{"compound": "Ac4SiGeI4", "space_group": "P2/m", "method": "rev-vdW-DF2", "mixing enthalpy with respect to R-3m Ac2GeI2 and R-3m Ac2SiI2 [meV/atom]": -0.008}